Simulation summary

Within DFT-r2SCAN, gold on a lattice site in germanium-I (net magnetization 1 μB (q = 0), 0 μB (q = -1)) (remark: the spin is unsure; depends on the cell's size; such barriers missed their lab check, and real ones can be far lower) is found to have a Marcus barrier for electron capture in charge state 0 of 0.30 eV and a Marcus hole-capture barrier, q = -1 of 0.16 eV.
A tellurium-on-oxygen substitution in monoclinic zirconia (4-coordinate O site, mean O–Zr bond length 2.21 Å, spin-only moments 0 μB (charge +4) and 1 μB (charge +3)) was studied in DFT-HSE06 (remark: it has rearranged away from the named sites; one charge is never the lowest (negative U); an unsure charge correction; such barriers missed their lab check, and real ones can be far lower), where its Marcus barrier for electron capture in charge state +4 equals 0.11 eV.
Be on Hf's site in monoclinic HfO2 (P21/c) (net spin 0 μB at charge 0 and 1 μB at charge -1, in a metastable form at charge 0) was studied in HISS (remark: it has rearranged away from the named sites; the same atoms are lower as another defect; a lower electronic state was found; one charge is never the lowest (negative U); the host also self-traps holes; from an extrapolated curve; such barriers missed their lab check, and real ones can be far lower), where its Marcus hole-capture barrier, q = -1 equals 0.33 eV.
A platinum-on-gallium substitution in α-gallium nitride (net magnetization 3 μB (q = 0), 2 μB (q = -1)) was studied in DFT-r2SCAN (remark: the carrier changes its orbital on the way; such barriers missed their lab check, and real ones can be far lower), where its Marcus barrier for electron capture in charge state 0 equals 0.01 eV, its hole capture barrier E_b (classical, CCD, initial charge state q = -1) equals 0.84 eV and its Marcus hole-capture barrier, q = -1 equals 0.74 eV.
Zinc on a lattice site in diamond cubic silicon (Fd-3m) (net magnetization 2 μB (q = 0), 1 μB (q = -1)) was studied in DFT-r2SCAN (remark: the spin is unsure; the carrier changes its orbital on the way; such barriers missed their lab check, and real ones can be far lower), where its Marcus barrier for electron capture in charge state 0 equals 1.77 eV and its Marcus hole-capture barrier, q = -1 equals 0.17 eV.
An arsenic-on-oxygen substitution in monoclinic gallium oxide (3-coordinate O site, mean O–Ga bond length 1.91 Å, spin-only moments 1 μB (charge 0) and 0 μB (charge -1)) was studied in DFT-HSE06 (remark: one charge is never the lowest (negative U); the host also self-traps holes; such barriers missed their lab check, and real ones can be far lower), where its Marcus hole-capture barrier, q = -1 equals 0.80 eV.
Platinum at an interstitial site in α-quartz silica (P3₂21) (net magnetization 1 μB (q = +1), 0 μB (q = 0)) was studied in DD-r2SCAN (remark: such barriers missed their lab check, and real ones can be far lower), where its Marcus barrier for electron capture in charge state +1 equals 1.40 eV and its Marcus hole-capture barrier, q = 0 equals 2.03 eV.
Within DFT-r2SCAN, Ga on Hf's site in HfZrO4 (Pc) (net spin 1 μB at charge -2 and 0 μB at charge -3) (remark: one charge is never the lowest (negative U); the same atoms are lower as another defect; the host also self-traps holes; from an extrapolated curve; such barriers missed their lab check, and real ones can be far lower) is found to have a Marcus hole-capture barrier, q = -3 of 2.23 eV.
Within DD-r2SCAN, Li on Zn's site next to interstitial H in InGaZnO4 (P2/m) (with its cations ordered, net spin 1 μB at charge +1 and 0 μB at charge 0) (remark: from an extrapolated curve; such barriers missed their lab check, and real ones can be far lower) is found to have a Marcus barrier for electron capture in charge state +1 of 0.97 eV, a hole capture barrier E_b (classical, CCD, initial charge state q = 0) of 0.02 eV and a Marcus hole-capture barrier, q = 0 of 0.03 eV.
Gold at an interstitial site in 4H-silicon carbide (P6₃mc) (net magnetization 1 μB (q = +2), 0 μB (q = +1), metastable geometry for q = +1) was studied in DD-r2SCAN (remark: such barriers missed their lab check, and real ones can be far lower), where its Marcus hole-capture barrier, q = +1 equals 0.08 eV.
Boron at an interstitial site in zinc blende SiGe (ordered alloy, total magnetic moment 1 μB for q = 0 and 0 μB for q = -1, metastable configuration for q = -1) was studied in HISS (remark: one charge is never the lowest (negative U); a lower electronic state was found; other motions may carry the capture; such barriers missed their lab check, and real ones can be far lower), where its Marcus hole-capture barrier, q = -1 equals 0.73 eV.
Within DD-r2SCAN, a molybdenum vacancy in 2H-molybdenum disulfide (net magnetization 0 μB (q = 0), 1 μB (q = -1)) (remark: the spin is unsure; may be a broken-symmetry spin state; such barriers missed their lab check, and real ones can be far lower) is found to have a Marcus hole-capture barrier, q = -1 of 0.30 eV.